First-principles data

1. Si0.5Ge0.5(100)-(2×1):H with one H per dimer atom, Ge atom (in Cl3Ge; bonded to 3 Cl, and to Ge of the surface) of reacted GeCl4 (split into Cl3Ge (on Ge) and Cl (on Si)), coverage 0.82 per nm²: r2SCAN on r2SCAN+rVV10 geometries (remark: one random arrangement of the alloy; other products may be lower) net Bader charge of the germanium atom in the ground state 1.36 e, q_Bader(Ge) with the core hole (hole charge included) 1.34 e, extra electrons in the adsorbate's Bader volumes with the core hole relative to the ground state (overestimate of charge transfer) 0.50
2. bare Ge(100) p(2×2) surface with tilted dimers, surface Ge atom (bonded to 3 Ge, and to Al of the adsorbate; 0.3 Å below the adsorbate-free surface's top heavy atom) beside reacted AlMe3 (split into C2H6Al (on Ge) and CH3 (on Ge)), coverage 0.78 per nm²: r2SCAN on r2SCAN+rVV10 geometries (remark: other products may be lower) net Bader charge of the germanium atom in the ground state -0.55 e, q_Bader(Ge) with the core hole (hole charge included) -0.76 e